[DFT-r2SCAN] NbRh5Zn2 (#139): colour parameter L* = 84, CIELAB a* = 1, colour coordinate b* = 0.00, CIELAB chroma C* = 1
[r2SCAN+rVV10] C10H18N2NiO8 (#14): distance to the convex hull = 180 meV atom⁻¹, crystal binding energy relative to isolated atoms = 4.53 eV/atom, crystal density = 1.69 g/cm3
[DFT-r2SCAN] Nd2ScRhO6 (#14): Rh–O nearest-neighbor distance = 2.05 Å, Sc–O nearest-neighbor distance = 2.07 Å, Nd–O nearest-neighbor distance = 2.35 Å
[DFT-r2SCAN] Ca3GaGe3 (#44): volume per atom = 24 Å3/atom
[DFT-r2SCAN] Ba8InGa2 (#12): density of states at the Fermi energy = 0.52 per eV per atom
[DFT-r2SCAN] Sr2NiAuN (P4/mmm): plasma frequency ω_p = 3.31 eV, rms electron group velocity at E_F = 4.40 ×10⁵ m/s, bulk resistivity × electron mean free path = 21.2 ×10⁻¹⁶ Ω m², smallest principal plasma frequency = 2.82 eV, maximum plasma frequency = 4.13 eV, figure of merit ρλ along the optimal transport axis = 12.6 ×10⁻¹⁶ Ω m²
[r2SCAN+U] BaLa4Cu5O12 (#83): formation energy per atom = -2.4 eV/atom
[r2SCAN shifted to the HSE06 gap] Y5AgS8 (#82): static refractive index n(0) = 2.67, high-frequency relative permittivity = 7.13, optical constant n at 589 nm = 2.86, birefringence Δn at long wavelengths = 0.010, birefringence Δn at 589 nm = 0.023, ν_d = 11
[DFT-r2SCAN] Tl6PuO12 (R-3): formation energy per atom = -1.1 eV/atom
[r2SCAN+rVV10] SnBi3 (#25): abs. cross section per particle volume (small sphere in water, 400–700 nm) = 6.4 μm²/μm³, abs. cross section per particle volume (small sphere in water, 700–1350 nm) = 1.7 μm²/μm³
[DFT-r2SCAN] Fr3PbHg2F9 (#164): volume per atom = 21 Å3/atom
[DFT-r2SCAN] Cr5Co6Ru (#65): formation energy per atom = 0.2 eV/atom
[r2SCAN+U] Mn2AlO4 (#62): average volume of manganese atoms by Bader partitioning = 9.1 Å³, average volume of aluminum atoms by Bader partitioning = 3.6 Å³, average volume of oxygen atoms by Bader partitioning = 14.1 Å³
[DFT-r2SCAN] RbH2PO3Se (Cm): 4p orbital population per Rb atom (occupied states) = 6.0, occupied Rb 4p band center relative to the valence band maximum = -9.51 eV, 1s orbital population per H atom (occupied states) = 0.4, occupied H 1s band center relative to the valence band maximum = -8.91 eV, 3p orbital population per P atom (occupied states) = 1.4, occupied P 3p band center relative to the valence band maximum = -6.06 eV
[DFT-r2SCAN] EuYAl6(BO3)8 (C2): 3p orbital population per Al atom (occupied states) = 0.7, occupied Al 3p band center relative to the valence band maximum = -4.55 eV, 2p orbital population per B atom (occupied states) = 1.0, occupied B 2p band center relative to the valence band maximum = -4.77 eV, 2p orbital population per O atom (occupied states) = 5.0, occupied O 2p band center relative to the valence band maximum = -3.03 eV
[DFT-r2SCAN] MgGa (#51): imaginary part of the interband dielectric function at 0.5 eV = 130, imaginary part of the interband dielectric function at 0.75 eV = 66, imaginary part of the interband dielectric function at 1 eV = 58, imaginary part of the interband dielectric function at 1.25 eV = 25, imaginary part of the interband dielectric function at 1.5 eV = 14, imaginary part of the interband dielectric function at 2 eV = 13